crystal; symmetry; case; method; result
Cd2ZnS3; Cmc2_1, no. 36; temperature: 300; Boltzmann equation in r²SCAN; "r2SCAN direction-averaged lattice thermal conductivity κ_L at 300 K 9.02 W/(m K); lowest principal lattice thermal conductivity at 300 K from the phonon Boltzmann equation with r2SCAN force constants 8.44 W/(m K); lattice thermal conductivity anisotropy ratio κ_max/κ_min at 300 K (BTE, r2SCAN) 1.12; ⟨Γ/ω⟩ (phonon BTE, r2SCAN, 300 K) 0.95 %; coherence fraction κ_C/(κ_P + κ_C) at 300 K from r2SCAN BTE calculations 0.95 %"
Sr2BeSi2O7; P-42_1m, no. 113; -; r²SCAN; "high-frequency dielectric constant ε_∞ 2.82; min. optical phonon freq. (Γ point) 76 cm⁻¹; highest zone-centre phonon wavenumber with the longitudinal-optical (LO) correction 1094 cm⁻¹; average polar-mode frequency ⟨ω⟩ 206 cm⁻¹"
Lu3Sb2S; P-3m1, no. 164; -; r²SCAN; enthalpy of formation -1.45 eV/atom
Ti5Ga3O; P6_3/mcm, no. 193; -; GGA-PBEsol; magnetic moment per atom 0.00 μB/atom
Ba2CoO4; Pnma, no. 62; -; HSE; calculated bandgap energy 3.19 eV
Sc2S3-type lutetium sesquiselenide; -; -; r²SCAN, averaged at 300 K, over all directions; avg. m_h* 0.73 m₀
Ca2ZnP2; Cmc2_1, no. 36; -; perturbation theory (r²SCAN); high-frequency dielectric constant ε_∞ used in the AMSET calculation 8.4
Pb7SnTe8; Fm-3m; -; r²SCAN+rVV10; magnetic moment per atom 0.00 μB/atom
MgMnP2O7; C2, no. 5; -; r²SCAN+U; "crystal density 3.47 g/cm3; energy relative to competing phases -4 meV per atom"
Hf5Al3N; P63/mcm; -; r²SCAN, intrinsic part, bands filled at 300 K; σ_SH (r2SCAN) -81 ħ/e S/cm
ZnInGaTe4; I-4, no. 82; -; DD-r²SCANH with spin-orbit coupling; minimum direct energy gap less the fundamental gap with the dielectric-dependent hybrid DD-r²SCANH 0.02 eV
MgHg4Te5; I-4, no. 82; temperature: 300; Boltzmann equation in the hybrid HSE06; "average lattice thermal conductivity at 300 K (HSE06) 1.08 W/(m K); lowest principal lattice thermal conductivity (LTC) at 300 K from an HSE06 phonon BTE calculation 1.03 W/(m K); κ_L anisotropy (max/min) at 300 K from the HSE06 phonon BTE 1.07; phonon ⟨Γ/ω⟩ at 300 K (HSE06, BTE) 6.38 %; wave-like tunneling fraction of κ_L at 300 K from the Boltzmann transport equation with HSE06 8.05 %"